- Nb4Ir4Ga2BiSb [I-4]: PBEsol elastic stiffness coefficient c$_{13}$ 146.0 GPa, elastic stiffness coefficient c$_{33}$ 263.9 GPa, elastic stiffness coefficient c$_{44}$ 77.65 GPa, Poisson's ratio (Voigt–Reuss–Hill average) 0.332, isotropic aggregate V$_{P}$ 4.876 km s⁻¹, polycrystalline transverse sound velocity 2.443 km s⁻¹
- monoclinic F [C2/m]: rVV10 lowest Γ-point phonon frequency excluding acoustic modes (imaginary reported as negative) 69.15 cm⁻¹
- Hf4CuGaC2 [P-6m2]: optB86b-vdW N(E) within ~0.2 eV of E$_{F}$ 0.495 states/eV per atom
- tetragonal NiAu$_{3}$ [P4/mmm], -4.5% biaxial (001) strain at constant perpendicular cell length: MACE-MPA-0 (machine-learned potential) ΔE vs. the undeformed cell 75.38 meV atom⁻¹, mean in-plane stress σ$_{∥}$ (positive = tensile) -19.18 GPa
- MgZrIrGa [F-43m]: LDA volume 15.7 Å³/atom
- NiAs-type MgTe: HSE06 computed lowest direct band-gap energy E$_{dir}$ 2.736 eV [expt.: MgTe (zincblende, F-43m): band gap = 3.4 eV (direct, low temperature)]
- tetragonal Zr$_{5}$Pt$_{3}$ [P-4m2]: EAM (force field) (remark: without LO-TO splitting) top zone-centre optical mode 301 cm⁻¹
- orthorhombic ordered Mg$_{0.4}$Cd$_{0.6}$S [Imm2], biaxial ε$_{∥}$ = -1%, (100) plane: LDA volume 23.1 Å³/atom
- monoclinic Sc$_{5}$GaN$_{6}$ [P2/m]: PBEsol volume 10.9 Å³/atom
- hexagonal HfZr$_{2}$ [P6/mmm], biaxial ε$_{∥}$ = -0.5%, (0001) plane: PBEsol volume 21.7 Å³/atom
- tetragonal CaMg$_{6}$Y [P4/mmm]: r2SCAN a-axis lattice constant 6.689 Å, lattice parameter c 4.684 Å, density 2.178 g/cm3, average nearest-neighbor distance 3.291 Å
- Mg8Sn3Ge [Pm-3m]: HSE06 (remark: doubtful: it includes the strain energy of another functional's geometry) mixing enthalpy with respect to Fm-3m Mg$_{2}$Ge and Fm-3m Mg$_{2}$Sn 12.75 meV atom⁻¹
- tetragonal InAl$_{2}$BN$_{4}$ [P-42m], biaxial ε$_{∥}$ = +3%, (001) plane: optB88-vdW volume 10.7 Å³/atom
- Al5N4As [I-4m2]: N12 N(E) within ~0.2 eV of E$_{F}$ 0.140 states/eV per atom
- tetragonal SrNi$_{2}$Si$_{2}$ [I4/mmm], biaxial ε$_{∥}$ = -1.2%, (001) plane: MACE-MPA-0 (machine-learned potential) ΔE vs. the undeformed cell 2.057 meV atom⁻¹, mean in-plane stress σ$_{∥}$ (positive = tensile) -1.632 GPa
- hexagonal Cu$_{6}$InSn [P-6m2], lattice parameters set to Ni$_{6}$InSn values: r²SCAN+SOC N(E) within ~0.2 eV of E$_{F}$ 0.272 states/eV per atom
- Mg4SnGeO8 [F-43m]: PBEsol volume 10.7 Å³/atom
- tetragonal BeZnS$_{2}$ [I-42d]: HSE06 average electron effective mass 0.38 m₀
- orthorhombic ordered Sn$_{0.5}$Ge$_{0.5}$C [Cmmm]: AM05 volume 14.8 Å³/atom
- rhombohedral MnFe$_{2}$Ni [R-3m]: MEAM (force field) bulk modulus 166 GPa
- Sc2CoRu2Ir [C2/m]: PBEsol mixing enthalpy with respect to R-3m Sc$_{2}$Ru$_{3}$Ir and R-3m Sc$_{2}$Co$_{3}$Ir -7.753 meV atom⁻¹, Poisson's ratio (Voigt–Reuss–Hill average) 0.349, isotropic aggregate V$_{P}$ 5.494 km s⁻¹, polycrystalline transverse sound velocity 2.644 km s⁻¹, Debye temperature from elastic constants 357.0 K
- BaPb2F6 [Immm], at 2.5 GPa: HSE06 computed energy band gap 5.77 eV
- cubic CuPdAs [F-43m]: SOGGA (remark: without LO-TO splitting) top zone-centre optical mode 216 cm⁻¹
- tetragonal Tl$_{2}$CdZnF$_{6}$ [P4/mmm], +2.4% biaxial (001) strain at constant perpendicular cell length: HSE06 computed lowest direct band-gap energy E$_{dir}$ 5.085 eV, ΔE vs. the undeformed cell 7.446 meV atom⁻¹, mean in-plane stress σ$_{∥}$ (positive = tensile) 3.244 GPa